Relaxed structures from a DFT study of interstitial N at the C core of the basal 30° Shockley partial in SiC (P63mc)

They can include metastable forms and reference structures, such as a clean host or a free molecule. Learned potentials proposed many of the starting structures, and made any amorphous part.

The defect in the dipole's cell (C448NSi448, charge +3), relaxed in r2SCAN:
897
Lattice="19.1785 -20.1684 -0.681 18.2296 20.1684 0.7312 0 0 12.3107" pbc="T T T"
Si 20.824 -2.201 0.129
C 15.386 -0.334 0.072
Si 12.012 0.346 0.107
C 17.266 -17.958 0.193
Si 20.823 -17.33 0.197
C 20.884 -15.442 0.25
C 20.898 -5.354 0.239
Si 19.112 -4.732 0.225
C 19.053 -2.835 0.153
C 24.432 -2.801 0.182
Si 15.504 -2.227 0.186
Si 26.209 -2.137 0.195
C 10.214 -0.496 0.184
C 15.55 -15.434 0.285
Si 19.107 -14.808 0.26
C 19.139 -12.914 0.29
C 24.499 -12.925 0.315
Si 15.584 -12.291 0.323
Si 20.922 -12.288 0.291
C 15.592 -10.404 0.323
C 20.932 -10.398 0.301
Si 17.37 -9.775 0.3
Si 22.713 -9.761 0.323
C 17.363 -7.88 0.282
C 22.706 -7.862 0.316
Si 15.587 -7.268 0.297
Si 20.921 -7.245 0.282
C 15.564 -5.376 0.267
Si 13.792 -4.769 0.31
Si 24.475 -4.696 0.276
C 13.738 -2.863 0.265
C 13.804 -12.903 0.363
C 10.256 -10.388 0.425
C 26.287 -10.404 0.384
Si 12.037 -9.781 0.374
C 12.033 -7.889 0.354
Si 10.254 -7.297 0.417
Si 26.284 -7.21 0.391
C 10.25 -5.399 0.425
C 26.28 -5.3 0.357
Si 10.239 -2.487 0.441
Si 28.069 -9.765 0.451
C 28.066 -7.857 0.477
Si 8.463 -4.81 0.507
Si 29.893 -4.699 0.543
C 31.671 -5.352 0.597
C 8.469 -2.901 0.556
C 29.938 -2.802 0.603
C 3.217 -2.845 0.668
Si 4.984 -2.225 0.658
Si 31.75 -2.192 0.69
Si 8.511 0.315 0.745
C 5.076 -0.328 0.753
C 31.878 -0.298 0.837
Si 3.31 0.315 0.779
Si 35.413 0.321 0.839
Si 30.14 0.344 0.91
C 3.421 2.202 0.877
C 8.832 2.128 1.01
C 30.2 2.243 1.025
Si 7.014 2.814 0.951
Si 33.734 2.844 0.961
C 7.084 4.692 1
Si 5.289 5.348 0.967
Si 7.107 7.866 1.042
Si 28.479 2.971 1.141
Si 10.698 5.306 1.13
Si 32.015 5.373 1.069
C 10.688 7.209 1.124
C 28.489 4.829 1.162
Si 26.709 5.419 1.239
C 26.707 7.3 1.231
Si 12.472 7.858 1.206
Si 28.487 7.901 1.171
C 12.463 9.752 1.216
Si 24.923 10.394 1.227
C 24.927 12.283 1.223
Si 12.47 12.924 1.248
C 24.997 2.253 1.313
C 12.498 4.69 1.26
C 23.182 4.754 1.32
Si 16.083 5.354 1.326
Si 21.406 5.373 1.34
C 16.051 7.245 1.282
C 21.383 7.265 1.308
Si 17.83 7.878 1.303
Si 23.153 7.895 1.283
C 17.816 9.765 1.292
C 23.148 9.778 1.265
Si 14.248 10.392 1.261
Si 19.595 10.398 1.292
C 14.251 12.289 1.282
C 19.601 12.292 1.3
Si 17.823 12.914 1.308
Si 23.151 12.903 1.27
C 17.85 14.804 1.34
C 23.17 14.792 1.302
Si 16.075 15.438 1.339
Si 21.399 15.427 1.338
Si 25.075 0.352 1.435
C 14.342 2.187 1.42
C 19.706 2.215 1.424
Si 12.539 2.815 1.378
Si 17.925 2.84 1.424
Si 23.225 2.865 1.369
C 17.865 4.725 1.355
C 16.129 17.333 1.401
Si 17.914 17.963 1.419
C 23.343 -0.298 1.523
Si 19.813 0.321 1.529
C 17.999 19.858 1.497
C 18.058 -0.324 1.566
Si 14.499 0.302 1.606
C 19.927 -17.96 1.722
Si 18.159 -17.328 1.74
C 16.395 -2.849 1.724
C 21.731 -2.823 1.691
Si 18.16 -2.213 1.68
Si 23.505 -2.182 1.686
C 12.699 -0.368 1.705
C 18.213 -15.44 1.794
Si 16.442 -14.806 1.824
Si 21.782 -14.81 1.799
C 21.816 -12.915 1.828
Si 18.25 -12.291 1.834
C 18.26 -10.402 1.838
Si 20.039 -9.769 1.837
C 14.698 -7.885 1.845
C 20.031 -7.873 1.822
Si 18.252 -7.257 1.814
C 18.228 -5.366 1.776
C 23.582 -5.335 1.817
Si 16.451 -4.746 1.789
Si 21.786 -4.719 1.772
C 27.206 -2.722 1.814
Si 12.859 -2.257 1.812
C 16.47 -12.913 1.853
Si 12.923 -12.279 1.912
Si 23.601 -12.289 1.852
C 12.927 -10.397 1.904
C 23.609 -10.396 1.868
Si 14.705 -9.779 1.865
Si 25.392 -9.757 1.913
C 25.387 -7.849 1.919
Si 12.922 -7.284 1.883
Si 23.598 -7.23 1.86
C 12.906 -5.39 1.866
Si 27.19 -4.654 1.902
Si 9.363 -9.781 1.973
C 9.361 -7.895 1.96
Si 7.584 -7.288 2.024
Si 28.964 -7.222 2.033
Si 11.133 -4.805 1.966
C 11.099 -2.87 1.991
C 7.592 -5.401 2.05
C 28.974 -5.319 2.051
Si 5.823 -4.759 2.111
Si 29.05 -2.159 2.143
Si 32.578 -4.722 2.16
C 5.862 -2.86 2.172
C 32.63 -2.826 2.228
Si 7.628 -2.266 2.151
Si 2.336 -2.21 2.22
Si 34.426 -2.201 2.267
C 7.758 -0.369 2.262
C 2.417 -0.314 2.296
Si 0.657 0.319 2.318
Si 5.966 0.3 2.31
Si 27.635 0.55 2.346
C 34.518 -0.307 2.366
Si 32.758 0.329 2.402
Si 4.322 2.831 2.437
C 29.273 -0.293 2.454
C 6.109 2.18 2.454
C 32.843 2.219 2.496
C 4.388 4.716 2.49
Si 9.782 2.746 2.646
Si 31.089 2.86 2.566
C 9.789 4.647 2.63
C 31.123 4.751 2.614
Si 7.994 5.32 2.566
C 8.006 7.222 2.586
C 27.619 2.37 2.704
Si 29.368 5.417 2.693
C 29.375 7.297 2.702
Si 9.79 7.856 2.654
C 9.786 9.754 2.679
Si 11.568 10.395 2.745
Si 25.852 2.917 2.823
C 25.826 4.792 2.796
Si 13.403 5.341 2.803
Si 24.054 5.396 2.843
C 13.375 7.233 2.76
C 18.72 7.255 2.848
C 24.042 7.283 2.819
Si 15.157 7.871 2.81
Si 20.494 7.884 2.845
Si 25.816 7.9 2.776
C 15.143 9.759 2.806
C 20.484 9.77 2.829
C 25.814 9.779 2.758
Si 16.925 10.395 2.828
Si 22.259 10.399 2.809
C 11.568 12.299 2.772
C 16.93 12.29 2.842
C 22.265 12.291 2.811
Si 15.15 12.916 2.831
Si 20.489 12.912 2.839
C 11.606 2.134 2.895
C 22.356 2.23 2.927
Si 20.581 2.848 2.949
C 15.192 4.714 2.865
C 20.527 4.736 2.891
Si 18.75 5.363 2.887
C 15.176 14.807 2.863
C 20.513 14.801 2.871
Si 18.741 15.434 2.889
C 18.791 17.329 2.947
C 26.053 -0.247 2.988
Si 22.45 0.335 3.042
C 17.04 2.205 2.972
Si 15.252 2.832 2.951
C 15.418 -0.339 3.129
C 20.7 -0.312 3.087
Si 17.169 0.312 3.085
C 19.052 -2.836 3.232
Si 20.821 -2.2 3.209
C 17.266 -17.957 3.27
Si 20.822 -17.329 3.274
C 20.883 -15.442 3.328
Si 19.106 -14.808 3.338
C 15.57 -5.38 3.343
C 20.898 -5.355 3.318
Si 19.112 -4.732 3.304
C 13.757 -2.874 3.331
C 24.448 -2.788 3.259
Si 15.511 -2.23 3.255
Si 26.237 -2.118 3.279
Si 11.794 0.262 3.295
C 15.551 -15.434 3.362
C 13.805 -12.903 3.44
C 19.139 -12.914 3.368
C 24.497 -12.923 3.392
Si 15.584 -12.292 3.4
Si 20.921 -12.288 3.369
C 15.593 -10.405 3.398
C 20.931 -10.399 3.379
Si 17.371 -9.776 3.378
Si 22.713 -9.762 3.401
C 12.033 -7.896 3.431
C 17.365 -7.882 3.358
C 22.706 -7.863 3.394
Si 15.59 -7.271 3.374
Si 20.921 -7.246 3.36
C 26.282 -5.3 3.433
Si 13.799 -4.773 3.384
Si 24.48 -4.69 3.353
C 10.255 -10.389 3.503
C 26.287 -10.404 3.462
Si 12.037 -9.783 3.45
Si 28.069 -9.765 3.528
Si 10.252 -7.305 3.488
Si 26.285 -7.21 3.468
C 10.246 -5.425 3.497
C 28.066 -7.857 3.554
Si 8.472 -4.802 3.59
Si 29.891 -4.7 3.626
Si 10.224 -2.325 3.614
C 31.67 -5.352 3.675
C 8.473 -2.919 3.654
C 3.211 -2.846 3.742
C 29.934 -2.804 3.693
Si 4.978 -2.225 3.731
Si 31.745 -2.187 3.775
C 5.059 -0.328 3.813
Si 3.303 0.315 3.845
C 31.858 -0.294 3.933
Si 8.581 0.273 3.874
Si 35.415 0.321 3.916
Si 30.1 0.352 4.005
C 3.418 2.203 3.954
Si 7.022 2.814 4.032
Si 33.734 2.845 4.039
Si 5.29 5.35 4.045
C 10.214 -0.507 4.147
C 8.805 2.14 4.096
C 30.203 2.241 4.109
C 7.078 4.697 4.078
Si 32.016 5.372 4.146
Si 7.106 7.866 4.119
Si 28.473 2.927 4.228
C 28.485 4.804 4.244
Si 10.701 5.308 4.201
C 10.69 7.212 4.201
Si 28.486 7.902 4.249
C 12.503 4.689 4.328
Si 26.711 5.413 4.317
C 26.708 7.296 4.308
Si 12.473 7.859 4.283
C 12.464 9.753 4.294
C 23.148 9.777 4.342
Si 14.248 10.392 4.339
Si 24.923 10.394 4.304
C 24.926 12.282 4.3
Si 12.47 12.924 4.326
Si 23.152 12.902 4.346
C 24.997 2.262 4.388
Si 12.549 2.807 4.423
Si 23.226 2.866 4.444
C 17.865 4.725 4.434
C 23.181 4.754 4.397
Si 16.083 5.354 4.403
Si 21.406 5.373 4.417
C 16.051 7.245 4.36
C 21.382 7.265 4.385
Si 17.829 7.878 4.381
Si 23.153 7.894 4.36
C 17.816 9.765 4.369
Si 19.595 10.398 4.37
C 14.251 12.29 4.36
C 19.601 12.292 4.378
Si 17.823 12.914 4.386
C 17.85 14.804 4.418
C 23.169 14.79 4.377
Si 16.076 15.437 4.417
Si 21.399 15.427 4.415
Si 25.114 0.37 4.496
C 14.36 2.19 4.489
C 19.706 2.215 4.503
Si 17.925 2.839 4.501
C 16.129 17.332 4.478
Si 17.914 17.963 4.497
C 18.051 -0.322 4.648
C 23.363 -0.289 4.584
Si 19.809 0.32 4.61
C 17.999 19.858 4.576
C 12.856 -0.371 4.729
Si 14.551 0.3 4.651
C 19.927 -17.96 4.8
Si 18.158 -17.329 4.818
Si 21.788 -4.717 4.849
C 16.393 -2.848 4.804
C 21.734 -2.821 4.766
Si 18.158 -2.212 4.759
Si 23.509 -2.174 4.759
C 18.212 -15.44 4.872
Si 16.442 -14.807 4.902
Si 21.781 -14.808 4.877
C 16.469 -12.913 4.932
C 21.815 -12.914 4.906
Si 18.249 -12.291 4.912
Si 23.601 -12.29 4.929
C 18.259 -10.403 4.916
C 23.609 -10.397 4.947
Si 14.709 -9.784 4.943
Si 20.039 -9.769 4.915
C 14.708 -7.896 4.922
C 20.031 -7.873 4.901
Si 18.252 -7.258 4.892
Si 23.599 -7.23 4.936
C 12.931 -5.424 4.94
C 18.228 -5.367 4.855
C 23.583 -5.335 4.892
Si 16.45 -4.746 4.866
C 27.197 -2.732 4.895
Si 12.884 -2.269 4.871
Si 12.924 -12.279 4.99
C 12.928 -10.397 4.982
Si 25.392 -9.757 4.991
C 9.361 -7.895 5.039
C 25.388 -7.848 4.997
Si 12.935 -7.299 4.958
Si 11.161 -4.851 5.015
Si 27.188 -4.657 4.981
C 11.173 -3.015 5.019
Si 9.363 -9.78 5.052
Si 7.583 -7.287 5.101
Si 28.964 -7.224 5.112
C 7.587 -5.407 5.127
C 28.972 -5.323 5.129
Si 5.819 -4.763 5.185
Si 32.579 -4.723 5.237
C 5.838 -2.871 5.248
Si 7.588 -2.255 5.206
Si 29.021 -2.148 5.222
C 32.635 -2.829 5.304
Si 2.339 -2.211 5.297
Si 34.428 -2.202 5.344
C 7.605 -0.359 5.314
C 2.425 -0.315 5.377
C 34.525 -0.307 5.442
Si 0.659 0.318 5.397
Si 5.913 0.307 5.377
C 29.16 -0.263 5.515
Si 32.77 0.33 5.471
C 6.094 2.188 5.531
Si 4.319 2.837 5.513
C 32.846 2.221 5.573
Si 31.093 2.862 5.64
C 4.384 4.721 5.567
Si 7.997 5.319 5.637
Si 9.798 2.753 5.688
C 9.796 4.653 5.705
C 31.125 4.752 5.691
C 8.007 7.222 5.663
Si 9.79 7.855 5.731
C 27.59 2.373 5.777
Si 29.37 5.419 5.763
C 13.373 7.229 5.839
C 29.376 7.298 5.777
C 9.786 9.754 5.757
C 25.814 9.779 5.835
Si 11.568 10.395 5.823
C 11.568 12.299 5.85
C 10.249 -0.516 5.904
C 11.64 2.155 5.949
Si 25.837 2.928 5.898
C 15.191 4.713 5.945
C 25.821 4.799 5.876
Si 13.401 5.335 5.876
Si 24.051 5.399 5.921
C 18.72 7.255 5.926
C 24.04 7.285 5.897
Si 15.156 7.869 5.888
Si 20.494 7.884 5.922
Si 25.816 7.9 5.853
C 15.142 9.758 5.884
C 20.484 9.77 5.907
Si 16.924 10.395 5.906
Si 22.259 10.399 5.887
C 16.93 12.29 5.92
C 22.265 12.291 5.889
Si 15.15 12.915 5.908
Si 20.49 12.912 5.917
C 15.177 14.806 5.94
C 20.514 14.801 5.949
C 25.947 -0.285 6.045
C 22.36 2.23 6.005
Si 15.251 2.831 6.021
Si 20.583 2.848 6.027
C 20.528 4.736 5.969
Si 18.75 5.363 5.965
Si 18.742 15.434 5.967
C 18.792 17.33 6.026
Si 22.462 0.335 6.111
Si 27.589 0.554 6.14
C 17.04 2.205 6.052
C 15.413 -0.336 6.22
C 20.709 -0.312 6.162
Si 11.878 0.275 6.161
Si 17.167 0.313 6.175
C 17.266 -17.957 6.348
C 19.055 -2.835 6.31
C 24.431 -2.8 6.338
Si 15.512 -2.227 6.337
Si 20.825 -2.2 6.286
Si 20.822 -17.33 6.353
C 15.55 -15.434 6.441
C 20.884 -15.442 6.406
Si 19.107 -14.808 6.416
C 19.139 -12.914 6.446
Si 20.922 -12.288 6.447
C 17.365 -7.881 6.437
Si 20.921 -7.246 6.437
C 15.57 -5.38 6.422
C 20.899 -5.354 6.395
Si 19.113 -4.732 6.381
Si 24.474 -4.696 6.432
C 13.755 -2.871 6.416
Si 26.209 -2.137 6.351
C 13.804 -12.903 6.519
C 24.5 -12.927 6.47
Si 15.584 -12.292 6.479
C 15.593 -10.405 6.479
C 20.932 -10.399 6.457
C 26.287 -10.405 6.54
Si 12.037 -9.783 6.529
Si 17.371 -9.776 6.456
Si 22.713 -9.762 6.478
C 12.033 -7.895 6.509
C 22.706 -7.862 6.472
Si 15.59 -7.27 6.45
Si 26.284 -7.21 6.547
C 26.28 -5.3 6.513
Si 13.798 -4.771 6.455
Si 10.246 -2.325 6.471
C 10.256 -10.39 6.582
Si 28.069 -9.766 6.606
C 28.066 -7.857 6.632
Si 10.253 -7.303 6.568
C 10.247 -5.421 6.569
Si 8.475 -4.796 6.649
Si 29.893 -4.699 6.698
C 8.489 -2.907 6.694
Si 8.665 0.257 6.74
C 31.671 -5.352 6.752
C 3.212 -2.847 6.824
C 29.938 -2.802 6.758
Si 4.979 -2.227 6.806
Si 31.75 -2.192 6.845
C 5.058 -0.331 6.905
Si 3.303 0.315 6.935
C 31.878 -0.297 6.992
Si 35.413 0.321 6.995
C 3.419 2.202 7.032
Si 30.14 0.344 7.065
C 8.847 2.112 7.147
Si 7.037 2.796 7.092
Si 33.734 2.845 7.117
Si 5.294 5.344 7.12
C 30.2 2.243 7.18
C 7.088 4.684 7.153
Si 32.015 5.372 7.224
Si 7.108 7.865 7.196
Si 28.479 2.971 7.296
C 28.489 4.828 7.318
Si 10.7 5.306 7.275
C 10.689 7.21 7.28
Si 28.486 7.9 7.327
C 12.499 4.685 7.412
Si 26.709 5.419 7.395
C 16.051 7.245 7.438
C 26.707 7.299 7.386
Si 12.473 7.858 7.361
Si 23.153 7.894 7.438
C 12.463 9.752 7.371
C 17.816 9.765 7.447
C 23.147 9.777 7.421
Si 14.248 10.392 7.417
Si 19.594 10.398 7.447
Si 24.923 10.393 7.382
C 14.251 12.29 7.437
C 24.926 12.281 7.378
Si 12.47 12.924 7.403
Si 23.151 12.902 7.425
C 24.997 2.253 7.469
Si 12.545 2.806 7.481
Si 23.225 2.865 7.525
C 17.865 4.725 7.512
C 23.181 4.753 7.476
Si 16.083 5.354 7.48
Si 21.406 5.373 7.496
C 21.383 7.265 7.463
Si 17.829 7.878 7.458
C 19.601 12.292 7.456
Si 17.823 12.914 7.464
C 17.849 14.804 7.496
C 23.169 14.79 7.457
Si 16.075 15.437 7.495
Si 21.399 15.426 7.493
Si 25.075 0.352 7.591
C 14.348 2.188 7.568
C 19.706 2.215 7.581
Si 17.926 2.84 7.578
C 16.128 17.333 7.557
Si 17.913 17.963 7.575
C 18.06 -0.323 7.725
C 23.343 -0.298 7.679
Si 14.508 0.305 7.721
Si 19.815 0.321 7.687
C 17.997 19.858 7.655
C 21.731 -2.823 7.847
Si 18.161 -2.213 7.837
Si 23.505 -2.182 7.842
C 12.711 -0.367 7.785
C 19.927 -17.96 7.878
Si 18.159 -17.329 7.896
C 18.213 -15.44 7.949
C 18.228 -5.366 7.932
Si 16.451 -4.746 7.942
Si 21.786 -4.719 7.928
C 16.396 -2.848 7.881
Si 12.867 -2.256 7.938
Si 16.442 -14.806 7.979
Si 21.783 -14.812 7.953
C 16.47 -12.913 8.01
C 21.817 -12.916 7.984
Si 18.25 -12.291 7.989
Si 23.602 -12.291 8.005
C 18.26 -10.402 7.994
C 23.609 -10.397 8.024
Si 14.705 -9.779 8.02
Si 20.039 -9.769 7.993
C 14.698 -7.884 7.999
C 20.031 -7.873 7.978
Si 12.922 -7.284 8.033
Si 18.252 -7.257 7.969
Si 23.598 -7.23 8.015
C 12.907 -5.387 8.015
C 23.582 -5.335 7.973
C 27.206 -2.722 7.97
Si 12.923 -12.279 8.068
C 12.927 -10.396 8.061
Si 9.363 -9.78 8.129
Si 25.392 -9.758 8.069
C 9.361 -7.894 8.117
C 25.387 -7.849 8.075
Si 11.135 -4.807 8.072
Si 27.19 -4.654 8.058
C 11.098 -2.856 8.065
Si 7.584 -7.287 8.176
Si 28.964 -7.223 8.189
C 7.593 -5.4 8.199
C 28.974 -5.319 8.206
Si 5.824 -4.759 8.259
Si 32.578 -4.722 8.315
C 5.867 -2.859 8.321
Si 7.636 -2.272 8.254
Si 29.05 -2.159 8.299
C 7.797 -0.374 8.338
C 32.629 -2.826 8.383
Si 2.337 -2.211 8.375
Si 34.426 -2.202 8.423
Si 5.973 0.295 8.425
C 2.417 -0.315 8.455
C 34.517 -0.307 8.523
Si 0.656 0.319 8.475
Si 27.635 0.55 8.502
C 29.273 -0.294 8.61
Si 32.757 0.329 8.558
C 6.12 2.173 8.603
Si 4.325 2.827 8.587
C 4.391 4.713 8.644
C 32.842 2.219 8.651
Si 31.089 2.86 8.721
Si 7.997 5.316 8.711
C 8.007 7.218 8.741
Si 9.778 2.742 8.751
C 9.794 4.639 8.781
C 31.123 4.751 8.769
Si 29.368 5.417 8.849
Si 9.79 7.854 8.808
C 9.786 9.753 8.835
C 27.619 2.37 8.859
C 13.374 7.229 8.916
C 29.375 7.297 8.858
Si 25.816 7.9 8.931
C 25.814 9.78 8.913
Si 11.568 10.395 8.901
C 11.568 12.298 8.927
C 11.617 2.136 9.04
Si 25.852 2.917 8.979
C 15.19 4.712 9.021
C 20.527 4.736 9.047
C 25.826 4.792 8.952
Si 13.401 5.337 8.952
Si 18.749 5.363 9.043
Si 24.055 5.396 8.999
C 18.72 7.255 9.004
C 24.042 7.283 8.975
Si 15.156 7.869 8.965
Si 20.494 7.884 9
C 15.142 9.758 8.962
C 20.484 9.77 8.985
Si 16.924 10.395 8.984
Si 22.259 10.399 8.964
C 16.929 12.29 8.998
C 22.265 12.291 8.967
Si 15.149 12.915 8.986
Si 20.489 12.911 8.995
C 15.176 14.806 9.018
C 20.513 14.801 9.027
Si 18.741 15.434 9.044
C 26.054 -0.247 9.144
C 17.037 2.204 9.128
C 22.356 2.23 9.083
Si 15.251 2.832 9.098
Si 20.581 2.848 9.105
C 18.791 17.329 9.104
C 20.7 -0.312 9.245
Si 17.163 0.312 9.24
Si 22.45 0.335 9.199
C 15.4 -0.337 9.278
Si 11.983 0.332 9.296
C 17.266 -17.957 9.425
Si 20.824 -17.331 9.429
C 19.052 -2.835 9.39
C 24.448 -2.788 9.414
Si 15.509 -2.229 9.407
Si 20.821 -2.2 9.365
Si 26.237 -2.118 9.434
C 15.551 -15.434 9.518
C 20.885 -15.443 9.483
Si 19.107 -14.809 9.493
C 19.14 -12.914 9.523
C 24.499 -12.926 9.547
Si 20.922 -12.289 9.524
C 20.931 -10.399 9.535
Si 17.37 -9.775 9.533
C 17.363 -7.88 9.514
C 22.706 -7.863 9.549
Si 15.588 -7.269 9.528
Si 20.92 -7.246 9.516
C 15.565 -5.377 9.498
C 20.897 -5.355 9.474
Si 13.795 -4.77 9.533
Si 19.111 -4.732 9.46
Si 24.481 -4.69 9.509
C 13.742 -2.866 9.482
C 13.805 -12.903 9.596
Si 15.584 -12.291 9.556
C 15.592 -10.403 9.554
C 26.287 -10.406 9.617
Si 12.037 -9.78 9.605
Si 22.713 -9.762 9.556
C 12.033 -7.888 9.586
Si 10.254 -7.298 9.639
Si 26.285 -7.21 9.623
C 10.25 -5.397 9.643
C 26.282 -5.301 9.589
Si 10.236 -2.542 9.649
C 10.256 -10.386 9.66
Si 28.069 -9.766 9.683
C 28.066 -7.857 9.709
Si 8.459 -4.816 9.735
C 31.67 -5.352 9.83
Si 29.891 -4.7 9.781
C 8.47 -2.903 9.793
C 29.934 -2.804 9.848
C 3.218 -2.845 9.897
Si 4.986 -2.226 9.877
Si 31.745 -2.187 9.93
N 10.234 -0.499 9.946
Si 8.434 0.337 9.929
C 5.085 -0.329 9.957
Si 3.313 0.314 9.997
C 31.858 -0.294 10.089
Si 35.415 0.321 10.072
C 3.424 2.2 10.107
Si 30.099 0.352 10.16
C 8.829 2.121 10.23
Si 7.011 2.82 10.178
Si 33.734 2.845 10.194
C 7.085 4.692 10.231
Si 5.289 5.348 10.199
C 30.203 2.241 10.264
Si 32.016 5.373 10.302
Si 7.108 7.864 10.273
Si 28.473 2.927 10.383
C 28.485 4.804 10.399
Si 10.698 5.303 10.353
C 10.688 7.207 10.357
Si 12.473 7.857 10.438
Si 28.486 7.903 10.405
C 12.463 9.751 10.449
C 24.997 2.262 10.543
C 12.499 4.687 10.485
Si 26.711 5.414 10.473
C 16.051 7.244 10.516
C 21.383 7.265 10.541
C 26.708 7.297 10.464
Si 17.829 7.877 10.536
Si 23.153 7.895 10.515
C 17.816 9.764 10.525
C 23.148 9.778 10.498
Si 14.248 10.391 10.494
Si 19.594 10.398 10.525
Si 24.923 10.395 10.459
C 14.251 12.289 10.515
C 19.601 12.292 10.533
C 24.927 12.284 10.455
Si 12.47 12.924 10.481
Si 17.823 12.914 10.542
Si 23.151 12.903 10.501
C 23.171 14.793 10.531
C 14.352 2.188 10.646
Si 12.552 2.818 10.586
Si 23.226 2.866 10.6
C 17.864 4.724 10.59
C 23.181 4.755 10.553
Si 16.082 5.353 10.559
Si 21.406 5.373 10.573
C 17.85 14.804 10.574
Si 16.076 15.437 10.572
Si 21.4 15.427 10.569
C 16.13 17.332 10.634
C 23.363 -0.289 10.739
Si 25.115 0.37 10.651
C 19.703 2.214 10.659
Si 17.922 2.838 10.657
Si 17.914 17.963 10.652
C 17.999 19.858 10.733
C 18.042 -0.322 10.804
Si 14.55 0.303 10.806
Si 19.805 0.32 10.766
C 21.735 -2.821 10.922
Si 18.154 -2.212 10.915
Si 23.509 -2.174 10.914
C 12.793 -0.358 10.871
C 19.93 -17.961 10.955
Si 18.159 -17.33 10.973
C 18.213 -15.44 11.027
Si 21.781 -14.809 11.032
Si 18.25 -7.256 11.047
C 18.224 -5.365 11.01
C 23.583 -5.336 11.047
Si 16.446 -4.744 11.022
Si 21.788 -4.717 11.004
C 16.384 -2.845 10.96
Si 12.889 -2.273 11.026
Si 16.442 -14.807 11.057
C 16.469 -12.912 11.087
C 21.816 -12.914 11.062
Si 12.923 -12.278 11.145
Si 18.25 -12.291 11.067
Si 23.602 -12.29 11.084
C 12.928 -10.394 11.138
C 18.259 -10.402 11.071
C 23.609 -10.397 11.102
Si 14.708 -9.781 11.098
Si 20.038 -9.769 11.07
Si 25.392 -9.758 11.146
C 14.703 -7.89 11.077
C 20.03 -7.872 11.056
Si 12.931 -7.294 11.114
Si 23.599 -7.23 11.091
C 12.923 -5.407 11.096
Si 27.188 -4.658 11.136
C 27.197 -2.732 11.051
Si 9.364 -9.776 11.207
C 9.365 -7.883 11.194
C 25.388 -7.849 11.152
Si 11.157 -4.85 11.176
C 11.138 -2.959 11.178
C 10.256 -0.472 11.209
Si 7.583 -7.289 11.256
Si 28.964 -7.224 11.267
C 7.587 -5.399 11.282
C 28.972 -5.323 11.284
Si 5.815 -4.763 11.341
Si 32.579 -4.724 11.392
C 5.848 -2.866 11.402
Si 7.594 -2.263 11.364
Si 29.021 -2.148 11.378
C 32.634 -2.829 11.459
Si 2.343 -2.21 11.452
Si 34.428 -2.202 11.499
C 2.434 -0.314 11.529
C 7.665 -0.349 11.47
Si 5.915 0.306 11.53
C 34.524 -0.307 11.597
Si 0.663 0.318 11.551
Si 32.769 0.33 11.627
C 29.16 -0.263 11.67
C 6.102 2.185 11.684
C 32.846 2.221 11.729
Si 4.316 2.837 11.668
C 4.387 4.719 11.722
Si 31.093 2.862 11.795
C 31.125 4.753 11.846
Si 7.995 5.319 11.795
C 8.007 7.219 11.819
C 27.59 2.373 11.932
Si 9.789 2.753 11.862
C 9.793 4.643 11.86
Si 29.37 5.419 11.918
C 29.376 7.299 11.932
Si 9.79 7.854 11.887
C 9.786 9.753 11.912
C 25.821 4.799 12.031
Si 13.4 5.335 12.037
C 13.373 7.228 11.994
Si 15.156 7.869 12.043
Si 25.817 7.902 12.008
C 15.142 9.757 12.039
C 25.815 9.783 11.99
Si 11.568 10.395 11.978
Si 22.259 10.4 12.042
C 11.568 12.298 12.005
C 22.266 12.292 12.044
C 11.637 2.156 12.124
Si 25.837 2.928 12.053
C 15.188 4.711 12.101
C 20.528 4.736 12.123
Si 18.75 5.363 12.12
Si 24.051 5.4 12.076
C 18.72 7.255 12.081
C 24.041 7.286 12.052
Si 20.494 7.884 12.078
C 20.485 9.771 12.062
Si 16.924 10.394 12.062
C 16.929 12.29 12.075
Si 15.15 12.915 12.064
Si 20.49 12.912 12.072
C 15.177 14.806 12.095
C 20.515 14.802 12.104
Si 18.742 15.435 12.122
C 25.947 -0.285 12.2
C 17.033 2.204 12.208
C 22.359 2.23 12.16
Si 15.247 2.83 12.186
Si 20.583 2.848 12.182
C 18.795 17.33 12.181
C 20.708 -0.312 12.316
Si 17.156 0.312 12.332
Si 22.462 0.335 12.266
Si 27.589 0.554 12.295
